Relaxed structures from a DFT study of Ru on Si's site at the 90° Shockley partial in Si (Fd-3m)

They can include metastable forms and reference structures, such as a clean host or a free molecule. Learned potentials proposed many of the starting structures, and made any amorphous part.

The defect in the dipole's cell (RuSi575), relaxed in r2SCAN:
576
Lattice="18.8433 -18.9121 -0.0004 21.0148 18.9121 -0.0003 0 0 15.3992" pbc="T T T"
Si 16.445 -12.997 0.038
Si 23.079 -12.998 0.045
Si 18.662 -12.209 0.035
Si 25.253 -12.168 0.04
Si 11.929 -9.849 0.026
Si 7.474 -6.652 0.048
Si 9.706 -5.785 0.044
Si 30.722 3.37 0.041
Si 30.716 5.791 0.032
Si 32.945 6.662 0.039
Si 26.256 9.058 0.001
Si 28.495 9.861 0.029
Si 21.747 12.212 0.032
Si 17.319 13.014 0.022
Si 23.964 12.997 0.044
Si 21.003 -16.155 0.095
Si 16.534 -15.359 0.074
Si 9.697 -3.369 0.066
Si 31.766 -2.869 0.087
Si 5.061 -2.75 0.104
Si 37.859 -0.397 0.128
Si 35.556 0.38 0.142
Si 35.331 2.748 0.074
Si 8.651 2.895 0.128
Si 4.337 3.563 0.099
Si 17.205 15.364 0.058
Si 23.863 15.357 0.084
Si 19.386 16.165 0.072
Si 2.475 0.4 0.184
Si 4.734 -0.394 0.257
Si 31.237 -0.598 0.379
Si 9.095 0.616 0.533
Si 11.368 0.628 1.425
Si 29.046 -0.639 1.504
Si 15.76 -0.394 1.698
Si 26.424 -3.607 1.832
Si 13.153 -3.471 1.825
Si 19.898 -3.541 1.841
Si 28.634 -2.922 1.812
Si 15.456 -2.739 1.823
Si 22.132 -2.737 1.84
Si 22.41 -0.387 1.788
Si 18.026 0.399 1.766
Si 24.663 0.407 1.757
Si 18.293 2.751 1.822
Si 24.974 2.752 1.842
Si 11.781 2.91 1.786
Si 20.532 3.55 1.838
Si 13.998 3.595 1.805
Si 14.056 5.934 1.844
Si 21.941 -9.852 1.921
Si 15.292 -9.838 1.926
Si 28.52 -9.808 1.874
Si 17.524 -9.056 1.917
Si 24.138 -9.049 1.914
Si 30.742 -6.813 1.88
Si 17.558 -6.692 1.879
Si 24.158 -6.706 1.878
Si 32.908 -5.97 1.945
Si 13.087 -5.852 1.878
Si 19.79 -5.901 1.875
Si 26.362 -5.942 1.859
Si 27.271 3.49 1.852
Si 20.634 5.91 1.871
Si 27.339 5.868 1.892
Si 29.598 6.63 1.95
Si 16.256 6.723 1.858
Si 22.869 6.698 1.884
Si 9.687 6.79 1.865
Si 16.268 9.074 1.885
Si 22.897 9.062 1.918
Si 11.907 9.789 1.876
Si 25.129 9.846 1.932
Si 18.471 9.86 1.909
Si 18.425 12.215 1.942
Si 17.679 -16.147 2.003
Si 19.88 -15.356 2.008
Si 13.088 -13.016 1.969
Si 19.778 -13 1.966
Si 15.314 -12.21 1.959
Si 21.977 -12.206 1.962
Si 10.815 -9.023 1.953
Si 10.828 -6.618 1.957
Si 6.316 -5.887 1.979
Si 32.848 -3.639 2.001
Si 6.241 -3.514 2.016
Si 34.976 -2.755 2.008
Si 8.464 -2.649 2.027
Si 31.95 2.667 1.998
Si 5.437 2.765 2.034
Si 34.173 3.524 1.995
Si 7.568 3.655 2.041
Si 7.507 5.985 1.971
Si 29.61 9.035 1.953
Si 25.103 12.217 1.964
Si 20.625 13.006 1.957
Si 20.512 15.363 1.993
Si 22.714 16.151 2.01
Si 1.372 -0.403 2.082
Si 34.576 -0.412 2.142
Si 38.959 0.4 2.054
Si 5.806 0.419 2.203
Si 32.29 0.32 2.254
Si 8.087 -0.312 2.39
Si 12.386 -0.302 3.423
Si 28.058 0.305 3.497
Si 25.767 -0.402 3.641
Si 14.685 0.407 3.6
Si 25.427 -2.746 3.747
Si 12.03 -2.644 3.742
Si 19.098 -0.396 3.707
Si 21.356 0.409 3.725
Si 15.006 2.752 3.724
Si 17.226 3.551 3.749
Si 10.776 3.754 3.737
Si 18.637 -9.842 3.847
Si 25.223 -9.832 3.843
Si 20.852 -9.051 3.841
Si 27.42 -9.059 3.799
Si 14.17 -9.045 3.846
Si 14.2 -6.664 3.808
Si 20.884 -6.692 3.804
Si 27.422 -6.74 3.786
Si 29.641 -6.065 3.784
Si 16.454 -5.9 3.799
Si 23.099 -5.891 3.798
Si 29.647 -3.76 3.754
Si 16.555 -3.536 3.757
Si 23.205 -3.534 3.763
Si 18.816 -2.747 3.761
Si 28.405 2.654 3.76
Si 21.617 2.761 3.765
Si 23.879 3.548 3.775
Si 17.321 5.913 3.784
Si 23.975 5.911 3.809
Si 10.782 6.058 3.777
Si 13.003 6.73 3.778
Si 19.541 6.701 3.799
Si 26.23 6.677 3.823
Si 13.006 9.048 3.8
Si 19.565 9.06 3.832
Si 15.196 9.841 3.828
Si 21.782 9.851 3.846
Si 20.999 -16.154 3.94
Si 16.552 -15.348 3.925
Si 16.454 -12.988 3.889
Si 23.079 -12.997 3.893
Si 18.669 -12.203 3.885
Si 25.253 -12.166 3.889
Si 11.931 -9.845 3.877
Si 7.474 -6.654 3.899
Si 9.706 -5.785 3.895
Si 9.697 -3.369 3.916
Si 31.773 -2.887 3.942
Si 5.057 -2.749 3.95
Si 35.354 2.763 3.931
Si 30.731 3.389 3.898
Si 4.334 3.563 3.946
Si 30.72 5.802 3.886
Si 32.951 6.668 3.89
Si 26.256 9.058 3.855
Si 28.496 9.857 3.88
Si 15.163 12.175 3.865
Si 21.743 12.213 3.879
Si 17.336 13.004 3.879
Si 23.96 12.998 3.892
Si 17.234 15.356 3.924
Si 23.858 15.358 3.93
Si 19.41 16.163 3.933
Si 37.926 -0.394 4.006
Si 2.462 0.399 4.013
Si 35.665 0.405 4.043
Si 8.649 2.893 3.978
Si 4.725 -0.394 4.094
Si 31.325 -0.609 4.284
Si 9.093 0.615 4.383
Si 29.105 -0.624 5.339
Si 11.365 0.627 5.276
Si 15.762 -0.393 5.554
Si 22.456 -0.388 5.641
Si 18.029 0.4 5.626
Si 24.731 0.398 5.607
Si 11.78 2.909 5.637
Si 28.52 -9.804 5.721
Si 30.738 -6.796 5.716
Si 17.563 -6.689 5.729
Si 24.166 -6.697 5.726
Si 13.088 -5.851 5.729
Si 19.796 -5.898 5.724
Si 26.372 -5.93 5.706
Si 26.441 -3.591 5.673
Si 13.154 -3.47 5.677
Si 19.907 -3.538 5.688
Si 28.657 -2.906 5.657
Si 15.457 -2.738 5.677
Si 22.144 -2.734 5.684
Si 24.992 2.747 5.692
Si 18.293 2.753 5.674
Si 27.292 3.474 5.699
Si 13.996 3.595 5.658
Si 20.532 3.55 5.693
Si 14.056 5.933 5.7
Si 20.633 5.911 5.724
Si 27.348 5.858 5.743
Si 16.257 6.717 5.72
Si 22.868 6.698 5.738
Si 9.685 6.792 5.713
Si 11.904 9.801 5.718
Si 13.096 -13.008 5.82
Si 19.785 -12.994 5.816
Si 15.322 -12.204 5.809
Si 21.983 -12.2 5.812
Si 15.297 -9.834 5.776
Si 21.947 -9.846 5.77
Si 17.529 -9.052 5.767
Si 10.816 -9.022 5.805
Si 24.143 -9.041 5.763
Si 10.829 -6.617 5.808
Si 32.913 -5.98 5.799
Si 6.313 -5.883 5.826
Si 31.97 2.676 5.849
Si 34.189 3.535 5.848
Si 7.506 5.986 5.82
Si 29.605 6.628 5.807
Si 29.613 9.035 5.806
Si 16.273 9.066 5.759
Si 22.896 9.063 5.769
Si 25.128 9.848 5.782
Si 18.474 9.855 5.763
Si 18.434 12.208 5.8
Si 25.1 12.22 5.814
Si 20.632 13.003 5.812
Si 17.693 -16.14 5.857
Si 19.89 -15.349 5.859
Si 32.858 -3.651 5.852
Si 6.238 -3.511 5.863
Si 34.987 -2.76 5.862
Si 8.462 -2.648 5.876
Si 1.408 -0.4 5.938
Si 39.02 0.413 5.917
Si 5.433 2.766 5.882
Si 7.565 3.655 5.889
Si 20.525 15.359 5.853
Si 22.723 16.151 5.864
Si 34.63 -0.412 6.004
Si 5.792 0.418 6.049
Si 32.357 0.339 6.12
Si 8.078 -0.311 6.238
Si 12.381 -0.303 7.271
Si 28.172 0.302 7.388
Si 14.677 0.406 7.448
Si 25.848 -0.407 7.506
Si 27.423 -9.053 7.648
Si 27.429 -6.734 7.632
Si 29.649 -6.058 7.63
Si 16.459 -5.898 7.649
Si 23.105 -5.886 7.647
Si 29.661 -3.755 7.599
Si 16.564 -3.535 7.608
Si 23.212 -3.528 7.609
Si 18.829 -2.745 7.612
Si 25.435 -2.741 7.589
Si 12.027 -2.644 7.592
Si 19.122 -0.396 7.559
Si 21.397 0.404 7.579
Si 15.004 2.749 7.575
Si 28.438 2.659 7.618
Si 21.628 2.758 7.615
Si 17.225 3.547 7.601
Si 23.892 3.537 7.626
Si 10.775 3.758 7.587
Si 17.324 5.905 7.639
Si 10.781 6.063 7.627
Si 12.999 6.743 7.627
Si 13 9.064 7.649
Si 16.46 -12.984 7.74
Si 23.081 -12.994 7.744
Si 18.674 -12.199 7.736
Si 25.255 -12.162 7.739
Si 11.935 -9.843 7.728
Si 18.641 -9.839 7.697
Si 25.226 -9.828 7.692
Si 14.173 -9.043 7.697
Si 20.856 -9.047 7.69
Si 14.203 -6.662 7.659
Si 20.89 -6.688 7.653
Si 7.472 -6.649 7.746
Si 9.705 -5.784 7.744
Si 30.733 5.797 7.742
Si 23.98 5.904 7.659
Si 19.54 6.703 7.651
Si 26.233 6.672 7.67
Si 32.958 6.671 7.743
Si 19.568 9.062 7.686
Si 26.257 9.056 7.703
Si 15.187 9.864 7.691
Si 21.784 9.853 7.698
Si 28.493 9.865 7.726
Si 15.147 12.207 7.744
Si 21.747 12.213 7.734
Si 17.335 13 7.73
Si 23.963 13 7.744
Si 21.003 -16.152 7.794
Si 16.561 -15.343 7.777
Si 9.694 -3.368 7.765
Si 31.796 -2.898 7.799
Si 5.061 -2.748 7.803
Si 37.966 -0.39 7.848
Si 35.367 2.767 7.782
Si 8.648 2.895 7.828
Si 30.759 3.377 7.765
Si 4.337 3.565 7.798
Si 17.233 15.348 7.781
Si 23.863 15.36 7.785
Si 19.41 16.161 7.785
Si 2.468 0.401 7.88
Si 35.727 0.416 7.882
Si 4.729 -0.393 7.954
Si 31.483 -0.602 8.154
Si 9.088 0.617 8.231
Si 11.361 0.627 9.124
Si 29.249 -0.676 9.251
Si 15.758 -0.394 9.396
Si 26.436 -3.596 9.512
Si 13.153 -3.47 9.525
Si 19.92 -3.536 9.541
Si 28.647 -2.926 9.504
Si 15.456 -2.739 9.523
Si 22.164 -2.735 9.54
Si 22.501 -0.391 9.504
Si 18.023 0.399 9.464
Si 24.808 0.384 9.478
Si 18.294 2.75 9.521
Si 25.009 2.741 9.547
Si 11.778 2.909 9.485
Si 27.302 3.477 9.546
Si 13.994 3.596 9.505
Si 20.533 3.551 9.538
Si 14.054 5.935 9.545
Si 15.297 -9.836 9.626
Si 21.946 -9.847 9.621
Si 28.521 -9.795 9.572
Si 17.53 -9.052 9.617
Si 24.142 -9.043 9.613
Si 30.733 -6.775 9.576
Si 17.566 -6.688 9.579
Si 24.167 -6.699 9.575
Si 19.801 -5.897 9.574
Si 26.371 -5.932 9.553
Si 13.088 -5.85 9.578
Si 20.635 5.911 9.571
Si 27.352 5.863 9.592
Si 29.603 6.646 9.645
Si 16.256 6.716 9.567
Si 22.868 6.7 9.583
Si 9.687 6.8 9.564
Si 29.611 9.047 9.649
Si 16.273 9.063 9.605
Si 22.898 9.064 9.618
Si 11.903 9.818 9.572
Si 25.13 9.848 9.63
Si 18.473 9.858 9.614
Si 17.69 -16.143 9.713
Si 19.888 -15.351 9.712
Si 13.097 -13.018 9.671
Si 19.784 -12.995 9.668
Si 15.322 -12.208 9.66
Si 21.982 -12.201 9.663
Si 10.817 -9.018 9.653
Si 10.829 -6.614 9.657
Si 6.315 -5.884 9.678
Si 32.889 -5.909 9.677
Si 6.24 -3.512 9.716
Si 34.969 -2.772 9.708
Si 8.463 -2.648 9.727
Si 31.989 2.61 9.716
Si 5.437 2.768 9.734
Si 34.191 3.518 9.702
Si 7.567 3.658 9.74
Si 7.508 5.99 9.67
Si 18.431 12.212 9.654
Si 25.103 12.22 9.664
Si 20.63 13.005 9.664
Si 20.523 15.361 9.706
Si 22.722 16.153 9.717
Si 32.789 -3.558 9.788
Si 1.397 -0.4 9.802
Si 34.732 -0.417 9.835
Si 39 0.408 9.792
Si 5.8 0.421 9.904
Si 32.498 0.258 10.037
Si 8.082 -0.311 10.09
Si 12.381 -0.302 11.119
Si 28.295 0.312 11.257
Si 14.678 0.407 11.295
Si 12.028 -2.644 11.441
Si 19.105 -0.396 11.393
Si 25.917 -0.44 11.402
Si 21.368 0.407 11.402
Si 15.004 2.751 11.422
Si 17.225 3.546 11.448
Si 10.775 3.757 11.436
Si 18.639 -9.842 11.547
Si 25.227 -9.826 11.542
Si 14.173 -9.042 11.546
Si 20.854 -9.049 11.541
Si 27.423 -9.044 11.499
Si 14.203 -6.662 11.507
Si 20.891 -6.689 11.504
Si 27.427 -6.721 11.486
Si 29.642 -6.031 11.49
Si 16.458 -5.898 11.497
Si 23.109 -5.89 11.499
Si 29.651 -3.719 11.467
Si 16.561 -3.536 11.454
Si 23.229 -3.532 11.469
Si 25.47 -2.766 11.458
Si 18.824 -2.747 11.456
Si 28.451 2.685 11.473
Si 21.624 2.76 11.458
Si 23.888 3.545 11.465
Si 17.324 5.905 11.486
Si 23.978 5.91 11.503
Si 10.78 6.062 11.476
Si 13 6.74 11.474
Si 19.54 6.703 11.499
Si 26.231 6.678 11.516
Si 13 9.059 11.493
Si 19.568 9.062 11.535
Si 15.187 9.859 11.532
Si 21.784 9.852 11.546
Si 21.003 -16.153 11.646
Si 16.551 -15.351 11.631
Si 16.453 -12.991 11.592
Si 23.082 -12.993 11.594
Si 18.669 -12.203 11.587
Si 25.256 -12.16 11.589
Si 11.936 -9.839 11.576
Si 7.474 -6.651 11.598
Si 9.706 -5.784 11.594
Si 9.696 -3.368 11.616
Si 31.6 -2.491 11.586
Ru 30.697 -0.268 11.554
Si 35.357 2.749 11.641
Si 30.753 3.423 11.585
Si 4.338 3.566 11.649
Si 30.728 5.827 11.572
Si 32.957 6.677 11.587
Si 26.257 9.06 11.551
Si 28.495 9.863 11.578
Si 15.144 12.199 11.574
Si 21.747 12.213 11.583
Si 17.328 13.008 11.582
Si 23.964 12.999 11.594
Si 17.224 15.358 11.628
Si 23.863 15.359 11.635
Si 19.404 16.161 11.639
Si 5.061 -2.748 11.653
Si 37.938 -0.395 11.735
Si 2.471 0.401 11.734
Si 8.649 2.895 11.678
Si 4.731 -0.393 11.805
Si 35.677 0.391 11.789
Si 9.092 0.617 12.082
Si 11.365 0.628 12.974
Si 15.758 -0.394 13.244
Si 29.164 -0.693 13.315
Si 22.444 -0.39 13.318
Si 18.023 0.399 13.31
Si 24.718 0.396 13.277
Si 11.78 2.91 13.335
Si 28.519 -9.799 13.419
Si 30.73 -6.792 13.41
Si 17.56 -6.694 13.427
Si 24.16 -6.706 13.432
Si 13.088 -5.851 13.428
Si 19.794 -5.902 13.423
Si 26.366 -5.946 13.418
Si 26.425 -3.612 13.414
Si 13.153 -3.47 13.374
Si 19.908 -3.541 13.385
Si 32.745 -3.502 13.442
Si 28.648 -2.969 13.426
Si 15.456 -2.739 13.372
Si 22.147 -2.738 13.381
Si 18.294 2.749 13.369
Si 24.99 2.746 13.384
Si 27.286 3.484 13.398
Si 13.995 3.596 13.355
Si 20.532 3.551 13.384
Si 14.055 5.935 13.394
Si 20.634 5.911 13.42
Si 27.346 5.866 13.437
Si 16.257 6.715 13.415
Si 22.868 6.7 13.431
Si 9.686 6.796 13.412
Si 16.272 9.063 13.449
Si 11.903 9.806 13.416
Si 13.073 -13.036 13.518
Si 19.782 -12.997 13.517
Si 15.304 -12.222 13.508
Si 21.98 -12.204 13.513
Si 21.943 -9.85 13.471
Si 15.288 -9.846 13.475
Si 17.522 -9.06 13.467
Si 10.816 -9.021 13.503
Si 24.139 -9.048 13.465
Si 10.829 -6.616 13.507
Si 6.316 -5.884 13.528
Si 32.861 -5.873 13.455
Si 34.93 -2.751 13.539
Si 31.986 0.207 13.512
Si 31.91 2.616 13.523
Si 34.146 3.493 13.542
Si 7.508 5.988 13.519
Si 29.603 6.635 13.498
Si 29.611 9.039 13.503
Si 22.898 9.064 13.467
Si 25.129 9.848 13.48
Si 18.472 9.859 13.463
Si 18.43 12.213 13.5
Si 25.103 12.22 13.514
Si 20.63 13.003 13.512
Si 17.689 -16.145 13.562
Si 19.886 -15.352 13.562
Si 6.241 -3.512 13.566
Si 8.464 -2.648 13.577
Si 34.416 -0.434 13.633
Si 39.009 0.408 13.645
Si 5.437 2.766 13.584
Si 7.568 3.656 13.59
Si 20.521 15.358 13.553
Si 22.721 16.15 13.567
Si 1.403 -0.402 13.654
Si 5.801 0.419 13.755
Si 8.084 -0.311 13.941
Si 12.384 -0.303 14.97
Si 27.971 0.32 15.102
Si 14.682 0.406 15.145
Si 19.101 -0.396 15.243
Si 25.707 -0.41 15.214
Si 27.422 -6.751 15.343
Si 29.647 -6.104 15.348
Si 16.455 -5.901 15.347
Si 23.092 -5.897 15.349
Si 29.668 -3.813 15.346
Si 16.558 -3.537 15.303
Si 23.187 -3.541 15.319
Si 25.403 -2.755 15.312
Si 18.821 -2.748 15.306
Si 12.029 -2.644 15.291
Si 21.362 0.408 15.251
Si 28.389 2.659 15.324
Si 15.005 2.75 15.271
Si 21.619 2.76 15.307
Si 17.227 3.545 15.297
Si 23.881 3.545 15.314
Si 10.777 3.758 15.286
Si 17.325 5.904 15.334
Si 10.782 6.063 15.325
Si 13.002 6.74 15.323
Si 19.541 6.701 15.349
Si 13 9.06 15.342
Si 18.633 -9.848 15.397
Si 25.222 -9.836 15.394
Si 20.847 -9.056 15.39
Si 27.419 -9.067 15.351
Si 14.168 -9.048 15.395
Si 14.199 -6.666 15.357
Si 20.878 -6.697 15.354
Si 23.976 5.909 15.352
Si 26.23 6.677 15.366
Si 19.568 9.061 15.383
Si 15.18 9.881 15.361
Si 21.784 9.851 15.396
Si 15.129 12.231 15.379
